Simulation summary

| formula | case | method | remark | result |
|---|---|---|---|---|
| hydroxylated m-HfO₂(-111) (2.3 terminal OH nm⁻², 2.3 bridging OH nm⁻²) | reaction O-H* + Sb(NMe2)3 → O-Sb(NMe2)2* + HNMe2 (first ligand exchange), surface supercell of 1.31 nm² | r²SCAN+rVV10 | - | ΔE_ZPE of the intrinsic activation barrier (adsorbed state → TS) -0.08 eV; zero-point correction to ETS, with the separated reactants as the zero of energy -0.07 eV; ZPE shift of the initial-state adsorption energy (before reaction) 0.01 eV; zero-point energy correction to the reaction energy from the separated reactants to the separated products 0.00 eV |
| CuCl (110) surface | ligand transfer Cl* + Zn(CH3)2 → CH3* + ZnCl(CH3), which hands CH3 to a top Cu atom (originally bonded to 3 Cl), cell area 1.60 nm² | r²SCAN+rVV10 | the whole slab distorted, so it may not be the real surface | change in zero-point energy from the adsorbed state to the transition state -0.02 eV; ZPE(TS) − ZPE(separated reactants) 0.02 eV; zero-point energy change upon adsorption prior to reaction 0.04 eV |
| Si₀.₅Ge₀.₅(100)-2×1 capped with one Cl per dimer atom | etch step (*Ge)(*Si)GeCl2 + Cl(g) → (*Ge)GeCl3 + *Si• (Cl• breaking the Ge-Si back bond, from the Ge side; once the site has reacted with 1 Cl2), at a site where one Ge atom starts bonded to Cl at 2.18, Cl at 2.27, Si at 2.44, Ge at 2.53 Å, 1.22 nm² cell | r²SCAN+rVV10 | includes the strain of a crowded layer; one random arrangement of the alloy; the saddle may be that of another motion | change in zero-point energy from the adsorbed state to the transition state 0.00 eV |
| clean Si₀.₅Ge₀.₅(001)-(2×1) surface of a layer commensurate with the silicon lattice (−2.0% in-plane strain) | reaction N (adatom) + Si (top layer) → N (top layer) + Si (adatom) (an adatom's exchange into the top layer), surface supercell of 2.36 nm² | r²SCAN+rVV10 | a bare dimer is flat rather than buckled in some state; one random arrangement of the alloy | ZPE correction to the activation barrier, measured from an intermediate -0.05 eV; change in the calculated reaction energy on including ZPE -0.03 eV |
| β-Si₃N₄(0001) surface with 6.0 NH₂ and 6.0 NH groups per nm² | etch step (*N)2(*NH)SiF + HF(g) + NH3(g) → (*N)(*NH)SiF2 + *NH + NH3(g) (HF breaking the Si-N back bond (to *N), with NH3 as the proton's relay), cell area 1.50 nm² | r²SCAN+rVV10 | the saddle covers only a later part of the step | change in zero-point energy from the adsorbed state to the transition state 0.02 eV; ZPE(TS) − ZPE(separated reactants) 0.18 eV |
| (2×1) Ge(100) with one hydrogen atom chemisorbed on each atom of the surface dimers | etch step (*Ge)2(*GeH)Ge• + CHF3(g) → (*Ge)2(*GeH)GeF + CHF2(g) (the dangling bond taking F from CHF3), in-plane cell area of 1.28 nm² | r²SCAN+rVV10 | - | vibrational zero-point correction to ΔE‡ with respect to the pre-reaction adsorption complex -0.10 eV; ZPE correction to ETS (referenced to the separated reactants) -0.09 eV; zero-point energy term in the adsorption energy of the pre-reaction complex 0.01 eV; zero-point energy correction to the reaction energy from separated reactants to separated products -0.11 eV |
| silicon (100)-(2×1) surface whose dimers each carry one NH₂ and one H, with NH₂ always on the same side of the row | etch step (*Si)2(*SiH)Si(NH2) + HF(g) → (*Si)(*SiH)SiF(NH2) + *SiH (HF breaking the Si-Si back bond), in-plane cell area of 1.18 nm² | r²SCAN+rVV10 | - | vibrational zero-point correction to ΔE‡ with respect to the pre-reaction adsorption complex -0.17 eV; ZPE correction to ETS (referenced to the separated reactants) -0.07 eV; zero-point energy term in the adsorption energy of the pre-reaction complex 0.1 eV; ZPE(product) − ZPE(separated reactants) 0.03 eV |
| α-cristobalite SiO2(101) with 4.9 single silanols per nm² | reaction Ga-O-H* + InMe3 → Ga-O-InMe2* + CH4 (next cycle's ligand exchange; following O-H* + GaMe3 → O-GaMe2* + CH4 and then O-GaMe2* + H2O → O-GaMe(OH)* + CH4 and then O-GaMe(OH)* + H2O → O-Ga(OH)2* + CH4; the grafted Ga is bonded to one O and one OH of the surface), 1.63 nm² cell | r²SCAN+rVV10 | the reference surface relaxed to a lower form; the starting fragment isn't quite the equation's | ΔZPE‡ relative to the adsorbed pre-reaction complex -0.11 eV; ΔZPE‡ relative to the separated reactants -0.06 eV; ZPE(adsorbed pre-reaction complex) − ZPE(separated reactants) 0.04 eV; zero-point energy correction to the reaction energy (separated reactants to separated products) 0.03 eV |